Simulation summary

PBEsol gives the (11-20) CuYOS surface in R3m (slab thickness = 5.7 Å) an electron affinity (EA) of 2.43 eV.